Relaxed structures from a DFT study of the reaction Ga(C2H5)3(g) + NH2* → NH(Ga(C2H5)2)* + C2H6(g) (exchange with a surface group; the two bonds swap partners) at a surface In atom on otherwise H-covered InN(0001)

They can include metastable forms and reference structures, such as a clean host or a free molecule. Learned potentials proposed many of the starting structures, and made any amorphous part.

A slab (B3C6F9GaH34In48N49), relaxed in r2SCAN+rVV10 with the first 45 atoms held:
150
Lattice="12.2549 0 0 -6.1275 10.6131 0 0 0 30" pbc="T T F"
F 3.507 1.156 6
F 9.5 2.459 6
F -0.753 3.46 6
F -2.62 4.693 6
F 3.373 5.997 6
F 5.375 6.998 6
F 3.507 8.231 6
F -2.754 9.535 6
F -0.753 10.536 6
B 4.085 0 6.457
B -2.042 3.538 6.457
B 4.085 7.075 6.457
H 10.213 0 6.987
H 1.021 1.769 6.987
H 7.149 1.769 6.987
H 4.085 3.538 6.987
H 1.021 5.307 6.987
H 7.149 5.307 6.987
H -2.043 7.075 6.987
H -5.106 8.844 6.987
H 1.021 8.844 6.987
N 4.085 0 7.997
N 10.213 0 7.997
N 1.021 1.769 7.997
N 7.149 1.769 7.997
N -2.042 3.538 7.997
N 4.085 3.538 7.997
N 1.021 5.307 7.997
N 7.149 5.307 7.997
N -2.043 7.075 7.997
N 4.085 7.075 7.997
N -5.106 8.844 7.997
N 1.021 8.844 7.997
In 2.042 0 8.685
In 8.17 0 8.685
In -1.021 1.769 8.685
In 5.106 1.769 8.685
In 2.042 3.538 8.685
In 8.17 3.538 8.685
In -1.021 5.307 8.685
In 5.106 5.307 8.685
In -4.085 7.075 8.685
In 2.042 7.075 8.685
In -1.021 8.844 8.685
In 5.106 8.844 8.685
N 11.233 1.763 10.849
N 2.044 3.542 10.83
N 8.167 3.539 10.849
N -1.017 5.309 10.848
N 5.109 5.302 10.841
N 2.037 7.076 10.838
N 8.166 7.076 10.827
N -1.015 8.841 10.848
N 5.107 8.85 10.838
N -4.09 10.609 10.849
N 2.045 10.61 10.827
N 5.105 1.774 10.851
In 1.023 1.772 11.539
In 7.152 1.763 11.541
In -2.047 7.076 11.539
In 4.085 7.077 11.541
In -2.041 3.537 11.554
In 4.085 3.545 11.556
In 1.026 5.313 11.552
In 7.145 5.31 11.551
In 1.029 8.842 11.555
In 7.139 8.84 11.553
In -2.043 10.61 11.552
In 4.084 10.606 11.558
N 1.027 1.778 13.688
N 7.156 1.754 13.691
N -2.039 3.537 13.743
N 4.079 3.554 13.709
N 1.036 5.316 13.699
N 7.145 5.32 13.698
N -2.056 7.076 13.686
N 4.086 7.079 13.697
N 1.043 8.844 13.701
N 7.131 8.829 13.698
N -2.044 10.607 13.743
N 4.077 10.598 13.705
In 11.249 1.729 14.383
In 5.123 1.797 14.368
In 2.033 3.545 14.424
In 8.133 3.54 14.376
In -0.999 5.342 14.382
In 5.108 5.326 14.424
In -4.086 7.08 14.44
In 2.057 7.078 14.445
In -0.99 8.805 14.38
In 5.097 8.836 14.449
In -4.13 10.602 14.375
In 2.045 10.609 14.453
N 8.14 3.524 16.55
N -4.129 10.606 16.548
N 8.167 0.005 16.583
N -0.992 1.74 16.56
N 5.12 1.789 16.558
N 2.028 3.544 16.564
N -1.008 5.347 16.556
N 5.125 5.312 16.57
N -4.084 7.082 16.565
N 2.039 7.081 16.579
N -1.001 8.803 16.553
N 5.104 8.86 16.587
In -2.036 3.54 16.872
In -2.051 10.594 16.857
In 4.072 3.571 17.215
In 4.087 7.099 17.341
In 7.166 1.746 17.38
In 1.034 1.779 17.365
In 1.03 5.324 17.368
In 7.163 5.324 17.353
In -2.074 7.079 17.397
In 1.039 8.845 17.385
In 7.135 8.822 17.387
In 4.073 10.604 17.391
H 10.207 0.11 19.124
H 1.145 1.763 19.107
H 6.995 1.858 19.116
H 1.023 5.219 19.109
H 7.205 5.254 19.089
H -2.027 7.072 19.131
H -5.082 8.859 19.127
H 0.971 8.866 19.123
N 3.996 3.264 19.434
H 3.249 6.001 19.546
C 4.124 6.665 19.523
H 4.744 2.584 19.583
H 3.12 2.753 19.564
H 5.079 6.124 19.581
H 3.112 8.386 20.37
C 4.016 7.798 20.534
H 4.869 8.473 20.45
H 1.257 3.278 20.932
H 6.635 3.996 20.909
Ga 4.163 4.555 20.954
H 6.694 6.505 21.248
H 1.916 5.64 21.471
H 3.984 7.44 21.569
C 5.996 4.479 21.653
C 1.593 3.55 21.935
C 2.466 4.806 21.914
C 6.599 5.814 22.088
H 2.12 2.686 22.349
H 0.695 3.697 22.54
H 5.945 3.794 22.509
H 7.6 5.68 22.506
H 5.99 6.307 22.85
H 2.722 5.109 22.934

A slab (B3C6F9GaH34In48N49), relaxed in r2SCAN+rVV10 with the first 45 atoms held:
150
Lattice="12.2549 0 0 -6.1275 10.6131 0 0 0 30" pbc="T T F"
F 3.507 1.156 6
F 9.5 2.459 6
F -0.753 3.46 6
F -2.62 4.693 6
F 3.373 5.997 6
F 5.375 6.998 6
F 3.507 8.231 6
F -2.754 9.535 6
F -0.753 10.536 6
B 4.085 0 6.457
B -2.042 3.538 6.457
B 4.085 7.075 6.457
H 10.213 0 6.987
H 1.021 1.769 6.987
H 7.149 1.769 6.987
H 4.085 3.538 6.987
H 1.021 5.307 6.987
H 7.149 5.307 6.987
H -2.043 7.075 6.987
H -5.106 8.844 6.987
H 1.021 8.844 6.987
N 4.085 0 7.997
N 10.213 0 7.997
N 1.021 1.769 7.997
N 7.149 1.769 7.997
N -2.042 3.538 7.997
N 4.085 3.538 7.997
N 1.021 5.307 7.997
N 7.149 5.307 7.997
N -2.043 7.075 7.997
N 4.085 7.075 7.997
N -5.106 8.844 7.997
N 1.021 8.844 7.997
In 2.042 0 8.685
In 8.17 0 8.685
In -1.021 1.769 8.685
In 5.106 1.769 8.685
In 2.042 3.538 8.685
In 8.17 3.538 8.685
In -1.021 5.307 8.685
In 5.106 5.307 8.685
In -4.085 7.075 8.685
In 2.042 7.075 8.685
In -1.021 8.844 8.685
In 5.106 8.844 8.685
N -1.018 1.766 10.848
N 5.109 1.773 10.841
N 2.045 3.534 10.829
N 8.166 3.536 10.849
N -1.022 5.313 10.849
N -4.081 7.078 10.827
N 2.037 7.08 10.849
N -1.019 8.837 10.838
N 5.112 8.847 10.848
N -4.09 10.611 10.838
N 2.038 10.611 10.827
N 5.106 5.302 10.851
In 10.206 -0.001 11.54
In 1.026 1.763 11.549
In 1.023 5.304 11.539
In 7.154 5.312 11.541
In -2.042 10.61 11.539
In 7.146 1.765 11.551
In -2.041 3.539 11.554
In 4.086 3.53 11.555
In -2.042 7.083 11.56
In 4.084 7.079 11.552
In -5.099 8.845 11.554
In 1.012 8.849 11.557
N 1.035 1.761 13.696
N 7.147 1.755 13.698
N -2.04 3.541 13.743
N 4.08 3.521 13.708
N 1.027 5.297 13.688
N 7.159 5.321 13.691
N -2.048 7.091 13.709
N 4.083 7.083 13.743
N -5.086 8.842 13.699
N 1.004 8.861 13.704
N -2.041 10.607 13.694
N 4.069 10.611 13.687
In -1.001 1.734 14.376
In 5.109 1.747 14.42
In 2.034 3.53 14.423
In 8.132 3.534 14.38
In -1.004 5.346 14.387
In 5.124 5.279 14.363
In 1.997 7.085 14.377
In 5.137 8.883 14.382
In -4.072 10.609 14.435
In 2.041 10.61 14.448
In -4.081 7.08 14.453
In -1.03 8.854 14.455
N 11.241 1.727 16.547
N 5.124 5.287 16.55
N 5.125 1.755 16.564
N 2.031 3.527 16.563
N 8.139 3.548 16.555
N -0.986 5.333 16.565
N 1.998 7.077 16.551
N 8.171 7.071 16.584
N -1.025 8.832 16.596
N 5.128 8.884 16.557
N -4.095 10.605 16.567
N 2.042 10.611 16.575
In -2.036 3.535 16.872
In 4.078 7.093 16.857
In 4.079 3.501 17.202
In -2.054 10.593 17.34
In 1.025 1.748 17.355
In 7.156 1.752 17.366
In 1.039 5.289 17.376
In 7.168 5.331 17.376
In -2.051 7.083 17.395
In -5.085 8.845 17.386
In 1.008 8.865 17.388
In 4.057 10.611 17.398
H 10.243 0.01 19.132
H 0.979 1.826 19.093
H 7.143 1.859 19.105
H 6.996 5.225 19.114
H 1.171 5.282 19.119
H -2.035 6.956 19.128
H 1.069 8.813 19.126
H 7.131 8.839 19.127
N 4.105 3.821 19.415
C 4.087 0.418 19.524
H 4.969 1.073 19.531
H 4.937 4.4 19.542
H 3.137 0.967 19.604
H 3.303 4.438 19.557
H -1.037 9.293 20.338
H -2.791 9.233 20.473
C -1.926 9.895 20.529
Ga 4.055 2.536 20.943
H 1.584 3.051 21.02
H 1.549 0.532 21.245
H 6.463 3.145 21.432
H 6.25 1.42 21.577
H -1.858 10.252 21.564
C 2.251 2.542 21.721
C 5.796 2.379 21.84
C 1.668 1.185 22.113
H 0.678 1.296 22.564
H 2.322 3.188 22.605
H 2.298 0.66 22.834
C 5.669 2.518 23.359
H 5.238 3.48 23.646
H 5.026 1.741 23.781
H 6.641 2.439 23.853

A slab (B3C6F9GaH34In48N49), relaxed in r2SCAN+rVV10 with the first 45 atoms held:
150
Lattice="12.2549 0 0 -6.1275 10.6131 0 0 0 30" pbc="T T F"
F 3.507 1.156 6
F 9.5 2.459 6
F -0.753 3.46 6
F -2.62 4.693 6
F 3.373 5.997 6
F 5.375 6.998 6
F 3.507 8.231 6
F -2.754 9.535 6
F -0.753 10.536 6
B 4.085 0 6.457
B -2.042 3.538 6.457
B 4.085 7.075 6.457
H 10.213 0 6.987
H 1.021 1.769 6.987
H 7.149 1.769 6.987
H 4.085 3.538 6.987
H 1.021 5.307 6.987
H 7.149 5.307 6.987
H -2.043 7.075 6.987
H -5.106 8.844 6.987
H 1.021 8.844 6.987
N 4.085 0 7.997
N 10.213 0 7.997
N 1.021 1.769 7.997
N 7.149 1.769 7.997
N -2.042 3.538 7.997
N 4.085 3.538 7.997
N 1.021 5.307 7.997
N 7.149 5.307 7.997
N -2.043 7.075 7.997
N 4.085 7.075 7.997
N -5.106 8.844 7.997
N 1.021 8.844 7.997
In 2.042 0 8.685
In 8.17 0 8.685
In -1.021 1.769 8.685
In 5.106 1.769 8.685
In 2.042 3.538 8.685
In 8.17 3.538 8.685
In -1.021 5.307 8.685
In 5.106 5.307 8.685
In -4.085 7.075 8.685
In 2.042 7.075 8.685
In -1.021 8.844 8.685
In 5.106 8.844 8.685
N -1.017 1.767 10.848
N 5.109 1.773 10.841
N 2.045 3.534 10.829
N 8.165 3.536 10.849
N -1.022 5.315 10.849
N -4.081 7.078 10.828
N 2.037 7.079 10.849
N -1.02 8.838 10.838
N 5.112 8.845 10.848
N -4.09 10.611 10.838
N 2.037 10.611 10.827
N 5.106 5.302 10.851
In 1.022 5.304 11.538
In 7.152 5.313 11.542
In -2.042 10.61 11.54
In 4.08 10.611 11.536
In 1.027 1.762 11.55
In 7.145 1.765 11.552
In -2.042 3.54 11.552
In 4.086 3.53 11.555
In -2.043 7.084 11.562
In 4.084 7.078 11.554
In -5.099 8.845 11.554
In 1.01 8.847 11.556
N 1.036 1.759 13.697
N 7.145 1.754 13.699
N -2.041 3.542 13.74
N 4.081 3.521 13.708
N 1.026 5.297 13.687
N 7.155 5.322 13.692
N -2.049 7.094 13.711
N 4.081 7.081 13.746
N -5.085 8.843 13.7
N 0.999 8.857 13.703
N -2.041 10.608 13.694
N 4.071 10.609 13.681
In -1.002 1.734 14.37
In 5.107 1.747 14.424
In 2.035 3.531 14.421
In 8.132 3.535 14.376
In -1.005 5.347 14.385
In 5.122 5.278 14.37
In 1.995 7.084 14.379
In 5.138 8.883 14.38
In -4.069 10.608 14.441
In 2.042 10.605 14.438
In -4.082 7.079 14.454
In -1.033 8.857 14.462
N 11.239 1.727 16.539
N 8.138 3.55 16.55
N 5.124 1.759 16.57
N 2.034 3.531 16.559
N -0.989 5.335 16.563
N 5.119 5.286 16.56
N 1.994 7.077 16.554
N 8.169 7.069 16.585
N -1.031 8.84 16.604
N 5.129 8.882 16.553
N -4.088 10.603 16.574
N 2.047 10.599 16.561
In -2.036 3.535 16.868
In 4.074 7.095 16.857
In 4.076 3.501 17.215
In 1.025 1.75 17.344
In 7.164 1.745 17.346
In 1.036 5.288 17.374
In 7.166 5.328 17.38
In -2.053 7.085 17.396
In -5.087 8.843 17.386
In 1.007 8.868 17.39
In -2.053 10.604 17.365
In 4.057 10.61 17.391
H 10.251 0.007 19.124
H 7.202 1.787 19.078
H 0.986 1.852 19.074
H 6.993 5.227 19.116
H 1.147 5.268 19.12
H -2.041 6.953 19.128
H 1.059 8.822 19.128
H 7.115 8.83 19.125
N 4.018 3.793 19.443
C 4.107 0.438 19.556
H 5.055 1 19.583
H 3.221 1.083 19.634
H 3.092 4.198 19.597
H 4.682 4.56 19.564
H -1.197 9.231 20.397
H -2.955 9.304 20.428
C -2.048 9.897 20.548
H 6.857 3.304 20.849
Ga 4.417 2.571 20.972
H 1.18 2.922 21.178
H 1.437 1.192 21.308
H 6.747 1.67 21.453
C 6.298 2.663 21.535
H -2.019 10.236 21.59
C 1.54 2.137 21.846
C 2.976 2.38 22.291
H 0.859 2.099 22.701
H 3.041 3.31 22.872
H 3.302 1.594 22.981
C 6.397 3.182 22.973
H 5.981 4.187 23.075
H 7.437 3.23 23.307
H 5.86 2.539 23.674

A slab (B3C4F9GaH28In48N49), relaxed in r2SCAN+rVV10 with the first 45 atoms held:
142
Lattice="12.2549 0 0 -6.1275 10.6131 0 0 0 30" pbc="T T F"
F 3.507 1.156 6
F 9.5 2.459 6
F -0.753 3.46 6
F -2.62 4.693 6
F 3.373 5.997 6
F 5.375 6.998 6
F 3.507 8.231 6
F -2.754 9.535 6
F -0.753 10.536 6
B 4.085 0 6.457
B -2.042 3.538 6.457
B 4.085 7.075 6.457
H 10.213 0 6.987
H 1.021 1.769 6.987
H 7.149 1.769 6.987
H 4.085 3.538 6.987
H 1.021 5.307 6.987
H 7.149 5.307 6.987
H -2.043 7.075 6.987
H -5.106 8.844 6.987
H 1.021 8.844 6.987
N 4.085 0 7.997
N 10.213 0 7.997
N 1.021 1.769 7.997
N 7.149 1.769 7.997
N -2.042 3.538 7.997
N 4.085 3.538 7.997
N 1.021 5.307 7.997
N 7.149 5.307 7.997
N -2.043 7.075 7.997
N 4.085 7.075 7.997
N -5.106 8.844 7.997
N 1.021 8.844 7.997
In 2.042 0 8.685
In 8.17 0 8.685
In -1.021 1.769 8.685
In 5.106 1.769 8.685
In 2.042 3.538 8.685
In 8.17 3.538 8.685
In -1.021 5.307 8.685
In 5.106 5.307 8.685
In -4.085 7.075 8.685
In 2.042 7.075 8.685
In -1.021 8.844 8.685
In 5.106 8.844 8.685
N 2.038 0.001 10.847
N -1.019 1.767 10.848
N 5.107 1.772 10.848
N 2.043 3.538 10.827
N 8.167 3.538 10.848
N -1.018 5.308 10.848
N 5.108 5.302 10.845
N -4.086 7.076 10.827
N 2.035 7.074 10.842
N -1.019 8.841 10.847
N 5.109 8.851 10.842
N 2.043 10.612 10.826
In 10.211 0 11.549
In 1.023 1.773 11.549
In 7.151 1.765 11.544
In 7.149 5.309 11.549
In -2.045 7.075 11.545
In 4.083 7.078 11.542
In 1.023 8.845 11.549
In 7.148 8.843 11.548
In -2.042 3.538 11.558
In 4.082 3.538 11.552
In 1.025 5.305 11.552
In -2.044 10.611 11.555
N 1.027 1.783 13.698
N 7.159 1.757 13.69
N -2.043 3.537 13.746
N 4.074 3.538 13.701
N 1.033 5.297 13.699
N 7.15 5.318 13.697
N -2.053 7.073 13.693
N 4.079 7.084 13.71
N 7.15 8.835 13.694
N 1.029 8.852 13.694
N -2.045 10.608 13.741
N 4.075 10.611 13.694
In 2.005 0 14.391
In 11.25 1.736 14.396
In 5.128 1.792 14.385
In 8.134 3.537 14.388
In -1 5.336 14.394
In 5.107 5.302 14.388
In -4.084 7.079 14.444
In 2.023 7.077 14.405
In -1.001 8.811 14.392
In 5.114 8.862 14.403
In 2.043 3.538 14.464
In 2.045 10.61 14.453
N 5.106 5.308 16.537
N 2.003 0.005 16.564
N -0.999 1.739 16.568
N 5.141 1.774 16.555
N 2.046 3.538 16.596
N 8.129 3.534 16.57
N -1.002 5.338 16.565
N -4.083 7.081 16.574
N 2.003 7.079 16.56
N -1.007 8.799 16.564
N 5.126 8.884 16.556
N 2.046 10.611 16.575
In -2.04 3.538 16.892
In -2.045 10.602 16.885
In 4.073 7.103 17.027
In 4.088 3.538 17.348
In 7.138 5.329 17.317
In 7.161 1.741 17.414
In 1.035 1.79 17.421
In 1.035 5.299 17.406
In -2.064 7.07 17.407
In 7.152 8.836 17.392
In 1.033 8.859 17.396
In 4.067 10.612 17.4
H 0.994 1.721 19.148
H 7.232 1.755 19.146
H 1.001 5.346 19.138
H 7.016 5.275 19.096
H 3.553 6.255 19.07
H -2.054 7.047 19.14
H 5.122 7.246 19.113
H 0.996 8.837 19.129
H 7.149 8.825 19.128
H 4.111 10.601 19.132
N 4.464 3.54 19.379
H 4.787 2.629 19.692
C 4.385 6.654 19.684
Ga 5.322 4.945 20.212
H 3.273 8.39 20.454
C 3.806 7.506 20.812
H 8.13 5.947 21.209
H 3.105 6.919 21.408
H 4.604 7.849 21.472
H 6.856 3.866 21.91
C 6.367 4.843 21.87
C 7.389 5.971 22.012
H 6.915 6.955 21.974
H 5.653 4.866 22.7
H 7.932 5.909 22.959
